DFT results

strontium lead fluoride (SrPb<sub>3</sub>F<sub>8</sub>) [No. 139] was studied in PBE0, where its average volume per atom equals 17.2 A^3/atom.
aluminum selenide (Al<sub>2</sub>Se<sub>3</sub>) [No. 9] was studied in HSEsol, where its average volume per atom equals 24.5 A^3/atom.
Within DFT-r2SCAN, orthorhombic perovskite BaPbO<sub>3</sub> is found to have a density of 8.26 g/cm^3, an energy relative to competing phases of -44 meV/atom and a cohesive energy of 4.59 eV per atom. Experimentally, BaPbO3 (perovskite type) has a density of 8.352 g/cm³ (X-ray cell volume).
Within HSEsol, ordered Cs<sub>0.75</sub>Rb<sub>0.25</sub>Br [No. 166] is found to have a calculated E<sub>g</sub>^dir of 5.54 eV and a density of 4.47 g/cm^3.
Within DFT-r2SCAN, NaRh6Sn4 [P-6m2] is found to have an average volume per atom of 18.1 A^3/atom.
Within DFT-PBE, TmIr3B [Pm-3m] is found to have a formation energy of -0.68 eV per atom.
KOH·H<sub>2</sub>O [No. 8] was studied in r2SCAN+rVV10, where its density equals 2.00 g/cm^3, its energy relative to competing phases equals 6 meV/atom and its cohesive energy equals 3.60 eV per atom.
Within r2SCAN+U, cesium cobalt oxide (Cs<sub>4</sub>Co<sub>3</sub>O<sub>8</sub>) [No. 81] is found to have a density of 4.63 g/cm^3 and an energy relative to competing phases of 158 meV/atom.